Density, by material and method

### clinoenstatite (MgSiO3) (P21/c)
| source | value | notes |
|---|---|---|
| measured | 3.19 g/cm³ | clinoenstatite, specific gravity |
| measured | 3.2 g/cm³ | clinoenstatite |
| measured | 3.21 g/cm³ | clinoenstatite |
| r²SCAN0 | 3.27 g/cm³ | calculated |
| DFT-PBE | 3.083 g/cm³ | calculated |
| r²SCAN+rVV10 | 3.24 g/cm³ | calculated |
| DFT-r2SCAN | 3.21 g/cm³ | calculated |
| DFT-HSE06 | 3.19 g/cm³ | calculated |
| derived from the RPA on the volume (on r²SCAN's orbitals) | 3.21 g/cm³ | calculated |
| DFT-PBEsol | 3.192 g/cm³ | calculated |

### FeCl2·2H2O (C2/m)
| source | value | notes |
|---|---|---|
| measured | 2.358 g/cm³ | - |
| measured | 2.39 g/cm³ | monoclinic, 298 K |
| measured | 2.36 g/cm³ | monoclinic |
| measured | 2.35 g/cm³ | - |
| DFT-PBE | 2.291 g/cm³ | calculated |
| DFT-PBEsol | 2.527 g/cm³ | calculated |
| r²SCAN+U+rVV10 | 2.48 g/cm³ | calculated |
| DFT-r2SCAN | 2.449 g/cm³ | calculated |
| r²SCAN+rVV10 | 2.51 g/cm³ | calculated |

### PtTe2 (P-3m1)
| source | value | notes |
|---|---|---|
| measured | 10.16 g/cm³ | moncheite |
| measured | 9.8 g/cm³ | CdI2 type, single crystal, slightly Pt-deficient, trace S, hydrostatic weighing |
| DFT (LDA) | 10.63 g/cm³ | calculated |
| vdW-DF3-opt2 | 9.98 g/cm³ | calculated |
| vdW-DF-cx | 10.18 g/cm³ | calculated |
| rev-vdW-DF2 | 9.933 g/cm³ | calculated |
| DFT-PBE | 9.614 g/cm³ | calculated |
| DFT-r2SCAN | 9.56 g/cm³ | calculated |
| r²SCAN+D3(BJ) | 10.05 g/cm³ | calculated |
| DFT-PBEsol | 10.3 g/cm³ | calculated |

### Nd3CuGeS7 (P63)
| source | value | notes |
|---|---|---|
| measured | 5.123 g/cm³ | hexagonal, calculated from X-ray cell |
| DFT-r2SCAN | 5 g/cm³ | calculated |